Simulation summary

| compound | space group | functional | result |
|---|---|---|---|
| monoclinic Li2ScHP2O8 | No. 4 | the RPA on the volume (on r2SCAN's orbitals) | RPA equilibrium volume 10.58 Å³/atom |
| orthorhombic Pt2Ni | No. 62 | r2SCAN | computed E_g 0.0 eV |